DFT results

We ran TPSS on cubic ScPb2TaO6 (Fm-3m, cubic) and found that its effective mass of electrons is 0.27 m_e.
We ran BLYP on Na2TlAsO4 (I-42m, tetragonal) (cell parameters taken from Na2TlPO4) and found that its effective mass of electrons is 0.70 m_e.
We ran LDA on BaPb2Te3 (P-3m1, trigonal) (biaxially strained by -1% in the (0001) plane) and found that its effective mass of electrons is 0.17 m_e.
We ran r2SCAN on BiAs3Se6 (P21/m, monoclinic) (+1.5% biaxial strain in (001), no Poisson relaxation) and found that its effective mass of electrons is 0.24 m_e.
We ran vdW-DF3-opt1 on Cu2CdSiS3Se (Cm, monoclinic) and found that its effective mass of electrons is 0.14 m_e.
When Y3Ta2N5O2 (I4/mmm) is calculated with PBEsol, the effective mass of electrons is 0.11 m_e.
When K2SeF2Cl4 (I4/mmm, tetragonal) is calculated with r2SCAN, the effective mass of electrons is 0.79 m_e.
We ran r2SCAN on Mg3Ga3Si2SbO14 (P321) and found that its effective mass of electrons is 0.39 m_e.
We ran PBEsol on MgPbSSe (R3m, rhombohedral) and found that its effective mass of electrons is 0.27 m_e.
We ran PBEsol on ordered Cd0.5Zn0.5Te (Pna21, orthorhombic) (-1.2% uniaxial strain parallel to [001]) and found that its effective mass of electrons is 0.08 m_e.
We ran r2SCAN on LaMgPO (R-3m) (remark: doubtful) and found that its effective mass of electrons is 1.24 m_e.
We ran HSEsol on YGaO3 (R3c) and found that its effective mass of electrons is 0.44 m_e.